First-principles data

With r2SCAN with a full core hole, we obtain for an O atom (neighbours Zn at 1.94 Å (which has 4 O), Zn at 2.04 Å (4 O), In at 2.17 Å (6 O), In at 2.45 Å (4 O); 3.85 Å from the defect) at an O vacancy (charge 0; the missing O was bonded to 1 In and 2 Zn; nearest metals Zn at 1.7 Å, In at 1.8 Å, Zn at 2.3 Å, Zn at 3.4 Å and Zn at 3.5 Å) in amorphous In-Zn oxide (In:Zn = 1:1) (remark: such values missed their lab check; a learned potential made the glass; the structure isn't a minimum in HSE06) a change in oxygen K-edge X-ray absorption onset energy from that of the same atom without the defect of -0.06 eV and a change in oxygen K-edge X-ray absorption centroid energy from that of the same atom without the defect of 0.05 eV. With PBE0-D3(BJ)/SMD//B3LYP-D4, we obtain for the aqueous cleavage of the Ge-Ge bond of GeH-Ge at a corner of a ten-atom cage cut from germanium and capped with H, as on a (111) face (a cluster model of germanium) by HF (3 further explicit waters, etchant at 1 mol/L, dissociative path) (remark: this method missed its lab check; the change with temperature is unreliable; ωB97M-V's barriers for Ge and SiGe are far above those from measured etch rates) a per-bond log10 TST rate (rate in s⁻¹) for 1 M etchant at T = 80 °C of -14.7. With r2SCAN+rVV10, we obtain for a gain peak (mostly the C-C stretch of CH bonded to two C and Ru) in the infrared difference spectrum (after less before, reacting groups only, field normal to the surface, 20 cm-1 line width) of the step N-H* + RuCp2 → N-Ru(C5H5)* + CpH on β-Si₃N₄(0001) functionalized with NH₂ at 6.0/nm² and NH at 6.0/nm² (1.5 nm² surface cell) (remark: not checked against measurements; the product may have lower forms) an IR intensity gain per cell, expressed as a single line of equal peak height of 9.6 km/mol. Calculations on the aluminum–aluminum complex (Al_C–Al_C) in diamond (C) (charge +1, spin 1/2, about Cs symmetry, nucleus: C with 3 C at 1.49 to 1.63 Å and 2 Al at 1.79 to 2.26 Å, 4.17 Å from the atom with the most spin) with HSE yield a ¹³C hyperfine tensor eigenvalue with the smallest absolute value of 4.55 MHz, a middle principal component of the carbon-13 HFC tensor (ordered by magnitude) of 4.86 MHz, a largest-magnitude principal value of the ¹³C hyperfine tensor of 17.6 MHz and a part of the ¹³C hyperfine constant a_iso due to core-electron spin polarization of -4.88 MHz. With optB86b-vdW, we obtain for a bilayer of GaSe-type GaInS2 (S-In-Ga-S from the bottom) on GaSe in AbbA BccB stacking (sites labeled bottom to top, uppercase for anions and lowercase for cations, strained to the same lattice parameter) (remark: not checked against measurements) an electrostatic potential difference (vacuum above minus vacuum below) of 235.0 mV, an interlayer shear frequency ωS in the rigid-layer model of 14.1 1/cm and a rigid-layer LBM frequency of 26.7 1/cm. With PBE0-D3(BJ)/SMD//B3LYP-D4, we obtain for the aqueous cleavage of the Si-Si bond of SiH(OSiH3)2-SiH3 (a cluster model of silicon's native oxide) by F⁻ with NH4⁺ (3 further explicit waters, etchant at 1 mol/L, its parts already together, associative path) (remark: this method missed its lab check) a Gibbs free energy of the product complex relative to the separated reactants at 25 °C of -69.8 kJ mol⁻¹. With r²SCAN, we obtain for a beryllium interstitial defect in TiB₂ (space group P6/mmm) (remark: not checked against measurements; may not be converged with the cell's size; it pushes an atom of B off its site) a solution energy of Be relative to bulk Be of 6.15 eV. Calculations on P occupying W sites at the coincidence-lattice interface of tetragonal WSi₂(110) against N-terminated TiN(111) (substitutional on W (0.5 Å from the interface plane, one solute per 0.71 nm²), 4:9 commensurate cells, misorientation 0.2°, TiN strains 1.2% and 0.4%) with r²SCAN (remark: not checked against measurements; an idealized interface, with no sites tried inside the TiN) yield an energy of the segregated solute minus that of the solute on a substitutional site in bulk WSi₂ of -3.82 eV. With r2SCAN+rVV10, we obtain for the etch step *Ga + *AsH2 + HBr(g) → *Ga-Br + AsH3(g) (HBr turning AsH2 into AsH3, with its Br going to Ga; once the site has reacted with 2 HBr) on bare (110) surface of In₀.₅Ga₀.₅As (cell area 1.46 nm²) (remark: not checked against measurements; a better way to the gas may need less; a higher saddle may lie on the way; a lower path may exist; includes a rearrangement after desorption; the alloy is an ordered stand-in) an effective barrier (largest energy rise from an earlier to a later state along the pathway, including desorption) of 0.79 eV. Calculations on interstitial indium in InP (spin state with total moment 0 μB for defect charge +3 and 1 μB for defect charge +2) with DD-r2SCAN + one-dimensional multiphonon theory with HSE06 coupling (remark: other routes probably dominate; such values missed their lab check badly, and real capture can be far faster) yield a direct multiphonon electron capture cross-section at room temperature, charge state +3 of 1.5e-22 cm². Calculations on [Cr(C₂O₄)₂(H₂O)₂]- (solvent: water) (octahedral, quartet, ligand bound by 4 carboxyl O; ligand, in any protonation state: oxalate) with B3LYP-D4/C-PCM with no outer waters (remark: a structure keeps a stray imaginary mode) yield a bond distance d(O–H) for the H with the most positive atomic charge of 0.973 angstrom, a vibrational zero-point energy of 273.1 kJ mol⁻¹ and a number of atoms coordinated to Cr of 6. Calculations on a neutral Y atom on In's site in In-adatom-stabilized clean InN(0001)-(2×2) surface (1.30 nm² supercell) with RPBE//r2SCAN+rVV10 (remark: r2SCAN+rVV10 missed its lab check; its electronic state is in doubt) yield a segregation energy from the fifth atomic layer to an adatom's place (negative if favourable) of 3.37 eV, an energy change on moving the solute from the fifth atomic layer to a top-layer site that carries an adatom (negative if favourable) of 0.15 eV, a segregation energy from the fifth atomic layer to a threefold top-layer site (negative if favourable) of -0.12 eV and a segregation energy from the fifth to the third atomic layer (negative if favorable) of -0.12 eV. Calculations on a surface Al atom (bonded to 9 Al, and to Al of the adsorbate; level with the adsorbate-free surface's top heavy atom; one of 2 alike) beside the adsorbed product of the step AlMe2(OiPr) → AlMe(OiPr)* + Me* on bare Al(111) (coverage 0.91 per nm²) with RPBE ΔSCF on r2SCAN+rVV10 geometries (remark: its lab check passed, but had no case like this; the product may have lower forms) yield an Al 2p3/2 BE (vs. EF, one-point calibration to experiment) of 72.45 eV and an Al 2p3/2 binding energy shift relative to the substrate peak of -0.20 eV. With r2SCAN on r2SCAN+rVV10 geometries, we obtain for an F atom (in F5Mo; bonded to Mo; F-Mo 1.86 Å) of reacted MoF6 (split into F5Mo (on O and Y) and F (on Y)) on bare (111) surface of cubic bixbyite Y₂O₃ (coverage 0.52 × 10¹⁴ cm⁻²) (remark: other products may be lower; less sure, as electrons probably drifted into a level that the hole pulls down) a QTAIM charge of F in the presence of the core hole, including the hole's charge of 0.05 e and a Bader electrons gained by the adsorbate upon core-hole creation (overestimates the charge transfer) of 0.54. Calculations on the reaction SiH2Cl2* → SiHCl2* + H* on Si-terminated C54-TiSi2(111) precovered with 15.4 F per nm² (1.36 nm² cell) with harmonic transition-state theory on optB88-vdW//rev-vdW-DF2 (remark: the same calculation in rev-vdW-DF2 missed its lab check on clean surfaces' barriers; the layer has a lower arrangement that the search missed; the surface itself rearranges; counts from the reactant's rearranged layer; may include a further rebuilding of the surface; may be too fast, as any rise to the separated fragments isn't counted) yield a log10 of the reactive sticking coefficient at 300 °C, neglecting site blocking by the layer of -12.5. With transition-state theory with Eckart tunneling on ωB97M-V//ωB97X-D3(BJ), we obtain for the gas-phase oxidative addition NbCp(CO)3 + CH4 → NbH(CH3)Cp(CO)3 (remark: this method missed its lab check on rates; part of the path wasn't followed, so the barrier may be higher; may be far slower at low pressure) a log10 of the per-collision reaction probability at 100 °C in the high-pressure limit of -13.4, a log10 of the per-collision reaction probability at 200 °C in the high-pressure limit of -11.4, a log10 of the per-collision reaction probability at 300 °C in the high-pressure limit of -10.0 and a log10 of the per-collision reaction probability at 400 °C in the high-pressure limit of -9.0.